First-principles data

Q: What does MACE-MPA-0 (machine-learned potential) give for B27-TiB ([001]–[010] shear strain: +3.38%)?
A: The E_strained − E_unstrained is 5.902 meV/atom and the σ_shear is 5.374 GPa.

Task: estimate the DFT-LDA result for ferroelectric LiTaO3 ((11-20) in-plane biaxial strain of -1.2%).
Answer: E_strained − E_unstrained 2.999 meV/atom and avg. in-plane stress (+ = tension) -3.988 GPa

Task: estimate the PET-MAD-S 1.6 (machine-learned potential) result for SnSi3C4 (P3m1) (+2.25% equibiaxial strain in (0001), other strain components zero).
Answer: E_strained − E_unstrained 17.99 meV/atom and avg. in-plane stress (+ = tension) 10.47 GPa

Q: What does PET-OMat-S (machine-learned potential) give for BaNi2As2 (C2/m) ((001) in-plane biaxial strain of +0.8%)?
A: The E_strained − E_unstrained is 0.787 meV/atom and the avg. in-plane stress (+ = tension) is 0.669 GPa.

Q: What does r2SCAN meta-GGA give for Al3GaAs4 (P-43m) ((111) in-plane biaxial strain of +1.5%) (remark: doubtful: it includes the strain energy of another functional's geometry)?
A: The E_strained − E_unstrained is 13.42 meV/atom.

Task: estimate the DFT (PBE) result for Fe3Co2Ni (Cmmm) (+2% equibiaxial strain in (001), other strain components zero) (remark: doubtful).
Answer: E_strained − E_unstrained 9.822 meV/atom

Task: estimate the rigid-ion Morse (force field) result for Sr2TiSnO6 (I4/m) ((100) in-plane biaxial strain of -3%) (remark: doubtful).
Answer: E_strained − E_unstrained 25.10 meV/atom and avg. in-plane stress (+ = tension) -11.02 GPa

Q: What does DFT-LDA give for Cs2Ge2Cl3Br3 (Cm) (-1.2% biaxial strain in the (001) plane)?
A: The E_strained − E_unstrained is 1.918 meV/atom and the avg. in-plane stress (+ = tension) is -0.814 GPa.

Task: estimate the MACE-MPA-0 (machine-learned potential) result for Cu12Sn2SiGe (Fmm2) ((010) in-plane biaxial strain of -2%).
Answer: E_strained − E_unstrained 3.965 meV/atom and avg. in-plane stress (+ = tension) -2.210 GPa

Q: What does DFT (PBE) give for SnSi4 (R-3m) (-2.4% biaxial strain in the (10-10) plane)?
A: The E_strained − E_unstrained is 13.79 meV/atom and the avg. in-plane stress (+ = tension) is -3.951 GPa.

Task: estimate the SevenNet-l3i5 (machine-learned potential) result for LiMoN2 (R3m) (+2% biaxial strain in the (10-10) plane).
Answer: E_strained − E_unstrained -0.139 meV/atom and avg. in-plane stress (+ = tension) 1.528 GPa

Q: What does SevenNet-0 (machine-learned potential) give for ThGeO4 (I4_1/amd) (ε_[100] = -3%, uniaxial)?
A: The E_strained − E_unstrained is 9.614 meV/atom and the uniaxial stress (tension positive) is -7.083 GPa.